First-principles data

Compound & Case & Method & Remark & Shortest adsorbate–surface F–Ga distance [angstrom] & Shortest adsorbate–surface W–O distance [angstrom] & Shortest O-H···F hydrogen bond length, from surface H to acceptor F [angstrom] & Largest change in W-F bond length on adsorption [angstrom] \\
\hline
hydroxylated β-Ga2O3(010) (5.8 terminal + 5.8 bridging OH per nm²) with adsorbed WF6 & molecular adsorption, coverage 0.73 nm⁻² & r2SCAN+rVV10 & at best metastable, as a reacted form is lower in r2SCAN+rVV10; a bond of the surface opens & 2.02 & 1.83 & 1.81 & 0.245 \\